Computed values

SnTiSe₄ (space group No. 74), (001) in-plane biaxial strain of -2.25%
functional: PBEsol
electronic DOS in a window of about ±0.4 eV centered on the Fermi energy: 0.355 states/eV per atom
elastic strain energy: 6.652 meV per atom
half-trace of the in-plane stress tensor (compression negative): -1.944 GPa

Ta₂ZrN₃ (space group No. 12)
functional: optB88-vdW
electronic DOS in a window of about ±0.4 eV centered on the Fermi energy: 0.389 states/eV per atom

SnSi₅C₄Ge₂ (space group No. 156)
functional: PBE
electronic DOS in a window of about ±0.4 eV centered on the Fermi energy: 0.158 states/eV per atom

Fe2PtPd (space group Pmm2), spins alternating (010) planes
functional: LDA
electronic DOS in a window of about ±0.4 eV centered on the Fermi energy: 1.473 states/eV per atom
spin polarization around the Fermi energy: -14.38 %
largest on-site spin moment: 2.843 Bohr magnetons

Nb₅Ta₂C₇ (space group No. 12), 33% unlike-species pairs, C2/m ordering
functional: PBEsol
electronic DOS in a window of about ±0.4 eV centered on the Fermi energy: 0.348 states/eV per atom

MoTe₂, 2D sheet
functional: PBEsol
electronic DOS in a window of about ±0.4 eV centered on the Fermi energy: 0.297 states/eV per atom

AlB2P3 (space group P-6m2)
functional: r2SCAN+D3(BJ)
electronic DOS in a window of about ±0.4 eV centered on the Fermi energy: 0.227 states/eV per atom

SnZnCu₂Se₄ (space group No. 38)
functional: PBE+D3
electronic DOS in a window of about ±0.4 eV centered on the Fermi energy: 0.222 states/eV per atom